Within LAK on r2SCAN geometries, AlP (F-43m) with Ge on 1.56% of the P sites (3.8×10²⁰ cm⁻³) (periodic array of neutral dopants, at the undoped r2SCAN lattice, site symmetry 3m, no spin-orbit coupling) (remark: not checked against measurements; another form is close in energy, and other methods may prefer it; the valence band edge is ill-defined) is found to have a calculated mean energy of the 2nd-lowest spin-minority impurity band within the band gap above the VB edge of 0.92 eV, a calculated energy of the bottom of the second-lowest minority-spin in-gap impurity band above the valence-band maximum of 0.82 eV, a calculated upper edge of the second-lowest minority-spin in-gap impurity band relative to the VBM of 1.06 eV, an occupation fraction of the 2nd-lowest minority-spin gap-state band of 0.0 %, a localisation on Ge of the second-lowest minority-spin in-gap impurity band of 38 % and a weight of the second-lowest minority-spin in-gap impurity band on the atoms neighboring Ge of 20 %.